Experiment gives Kr (solid, Fm-3m) at ambient pressure a refractive index of 1.346 (at 546.1 nm, solid at the triple point). LDA predicts that krypton (Kr) (No. 225) (at a pressure of 8 GPa) has a photon energy at which the absorption coefficient reaches 10 μm⁻¹ of 8.532 eV, a spectral reflectance at 589 nm of 8.183 %, a refractive index at 589 nm of 1.801, an extinction coefficient at 589 nm of 0.000, a refractive index at 193 nm of 2.038 and an extinction coefficient at 193 nm of 0.000.
HSE06 predicts that orthorhombic silver aluminum oxide ((001) plane strained biaxially by -1%) has a photon energy at which the absorption coefficient reaches 10 μm⁻¹ of 4.988 eV, a spectral reflectance at 589 nm of 9.443 %, a refractive index at 589 nm of 1.887, an extinction coefficient at 589 nm of 0.000, a refractive index at 193 nm of 2.111 and an extinction coefficient at 193 nm of 0.477.
DD-r2SCANH predicts that Mg2AsN3 (No. 36) ([100]–[001] shear strain: +3.38%) has a photon energy at which the absorption coefficient reaches 10 μm⁻¹ of 5.995 eV, a spectral reflectance at 589 nm of 11.36 %, a refractive index at 589 nm of 2.017, an extinction coefficient at 589 nm of 0.000, a refractive index at 193 nm of 2.707 and an extinction coefficient at 193 nm of 0.309.
HSE06+D3(BJ) predicts that InBiSb2S3Te3 (No. 8) (Cm site ordering, fraction of unlike pairs = 100%) has a photon energy at which the absorption coefficient reaches 10 μm⁻¹ of 1.441 eV, a spectral reflectance at 589 nm of 48.85 %, an extinction coefficient at 589 nm of 1.955, a refractive index at 193 nm of 1.277 and an extinction coefficient at 193 nm of 1.640.
r2SCANh gives InWN3 (No. 26) ((001) plane strained biaxially by +2%) a photon energy at which the absorption coefficient reaches 10 μm⁻¹ of 2.506 eV, a spectral reflectance at 589 nm of 35.70 %, a refractive index at 589 nm of 3.965, an extinction coefficient at 589 nm of 0.116, a refractive index at 193 nm of 2.064 and an extinction coefficient at 193 nm of 1.792.
Experiment gives unstrained Mg2Ge (Fm-3m) a refractive index of 3.9 (at 550 nm, approximate value). PBEsol predicts that antifluorite magnesium germanide (under uniaxial strain of +2% in the [001] direction, other dimensions fixed) has a photon energy at which the absorption coefficient reaches 10 μm⁻¹ of 1.613 eV, a spectral reflectance at 589 nm of 52.81 %, a refractive index at 589 nm of 5.911, an extinction coefficient at 589 nm of 1.531, a refractive index at 193 nm of 0.402 and an extinction coefficient at 193 nm of 2.078.
RS-DDH gives orthorhombic silicon disulfide ((010) plane strained biaxially by -1.5%) (remark: doubtful: the result may owe much to the strain of another method's geometry) a photon energy at which the absorption coefficient reaches 10 μm⁻¹ of 6.048 eV, a spectral reflectance at 589 nm of 11.66 %, a refractive index at 589 nm of 2.037, a refractive index at 193 nm of 2.647 and an extinction coefficient at 193 nm of 0.284.
PBEsol gives SrCa4MgSe6 (No. 12) a photon energy at which the absorption coefficient reaches 10 μm⁻¹ of 3.017 eV, a spectral reflectance at 589 nm of 22.34 %, a refractive index at 589 nm of 2.793, an extinction coefficient at 589 nm of 0.000, a refractive index at 193 nm of 2.007 and an extinction coefficient at 193 nm of 2.066.